With PBEsol, we obtain for Ti<sub>4</sub>Cu<sub>3</sub>Ni<sub>3</sub> (Cmme) (superlattice with a 2 + 2 repeat) a mean distance from Ni to its 14 nearest neighbours of 2.728 Å.